First-principles data

substitutional Si on Al sites at the Al₃Sc(111)/TiN(111) interface (Ti-terminated TiN), one solute atom per 0.87 nm², matched at 1:4 surface cells, rotated by 0°, TiN strained by -3.4% and -3.4% by r²SCAN (remark: not checked against measurements; an idealized interface, with no sites tried inside the TiN; the conductor would break within itself first) -> free-surface segregation energy from a substitutional site in bulk Al3Sc (negative if bound) (solute on the TiN fracture surface) 0.41 eV
silicon on Sc sites in the Al₃Sc(111) / Ta-terminated WC-type TaN(0001) coincidence interface, one solute atom per 0.87 nm², matched at 1:4 surface cells, rotated by 0°, TaN strained by -1.6% and -1.6% by r²SCAN (remark: not checked against measurements; an idealized interface, with no sites tried inside the TaN; the host has moments that may be an artifact; the conductor would break within itself first) -> free-surface segregation energy from a substitutional site in bulk Al3Sc (negative if bound) (solute on the Al3Sc fracture surface) -0.98 eV
Si substituting for Al at the coincidence interface of Al3Sc(111) with Ti(0001), one solute atom per 0.87 nm², matched at 1:4 surface cells, rotated by 0°, Ti strained by -1.6% and -1.6% by r²SCAN (remark: not checked against measurements; an idealized interface, with no sites tried inside the Ti; a lower structure may exist; a lower, rearranged form isn't counted; the conductor would break within itself first) -> free-surface segregation energy from a substitutional site in bulk Al3Sc (negative if bound) (solute on the Al3Sc fracture surface) -0.55 eV